Simulation summary

dissociation of adsorbed BHCl₂ into adsorbed BHCl and Cl on Rh(211) | rev-vdW-DF2 (remark: this method missed its lab check) | activation barrier from the adsorbed reactant: 0.17 eV | energy of the transition state relative to the gas-phase reactant: -1.90 eV
H₂_ad → 2 H_ad on Mo(321) with a preadsorbed Si layer of 16.2 atoms nm⁻², 1.11 nm² surface supercell | rev-vdW-DF2 (remark: this method missed its lab check on clean surfaces' barriers) | activation barrier from the adsorbed reactant: 0.71 eV | reverse activation barrier from the separately adsorbed products: 0.97 eV | energy of the transition state relative to the gas-phase reactant: 0.63 eV